Calculated properties

β-Si3N4(0001) with 6.0 NH2 and 6.0 NH per nm², band of the Si-N stretch of NH2 bonded to Hf and Si (mixed with the motion of the slab's own bonds; 5 modes per cell) at the reacting site before the step N-HfCl3* + N2H4 → N-HfCl2(NHNH2)* + HCl (earlier: HfCl4 binds at N-H and loses Cl as HCl), 1.5 nm² cell
functional: r2SCAN+rVV10
remark: such values missed their lab check in r2SCAN+rVV10
harmonic wavenumber (intensity-weighted mean): 790 cm-1
harmonic wavenumber with D in place of H: 760 cm-1

Si(111), with one OH on each top Si atom, band of the symmetric Si-O stretch of O bonded to two Si (mixed with the symmetric Si-C stretch of CH3 bonded to Si; one mode per cell) at the reacting site after the step O-H* + SiMe3(NMe2) → O-SiMe3* + HNMe2, 1.2 nm² cell
functional: GGA-PBEsol
remark: an idealized termination; the product may have lower forms
harmonic wavenumber: 510 cm-1